Simulation summary

With r2SCAN meta-GGA, we obtain for tetragonal HfZn₂Si in No. 123 a computed band-gap energy (incl. SOC) of 0.00 eV.
Calculations on tetragonal Sr₂TaVO₆ in No. 87 with r²SCAN+U yield a 5d orbital population per Ta atom (occupied states) of 2.4, a centre of gravity of the occupied Ta 5d states with respect to the top of the valence band of -5.42 eV, a 3d orbital population per V atom (occupied states) of 3.1, a centre of gravity of the occupied V 3d states with respect to the top of the valence band of -2.41 eV, a 2p orbital population per O atom (occupied states) of 5.1 and a centre of gravity of the occupied O 2p states with respect to the top of the valence band of -3.96 eV.